Simulation summary

Si2MoVN4 in P3m1 | PBEsol | energy of formation -0.63 eV/atom
InGa3Al4Sb8 in R3m, rhombohedral | MACE-MPA-0 (machine-learned potential) | energy of formation -0.15 eV/atom
AuAsO4 in I-4, tetragonal | RPA@r2SCAN | energy of formation -0.76 eV/atom
In2AuAg in Fm-3m | r2SCAN | energy of formation -0.03 eV/atom